DFT results

[HISS] NbSn2Se3S3 (Cm, no. 8) (remark: doubtful: it includes the strain energy of another functional's geometry): energy of mixing from NbSn2S6 and NbSn2Se6 in the C2/m structure = -9.613 meV/atom